First-principles data

Mo4AlSi3Ge4 in Imm2, No. 44 | PET-MAD-S 1.6 (machine-learned potential) | formation energy from the elements -0.3 eV per atom
magnesium zinc oxide (Mg2ZnO3) in P4/nmm, No. 129, (100) surface, 9.0 Å thick film | rigid-ion Morse (force field) | surface energy per unit area 2.0 J/m^2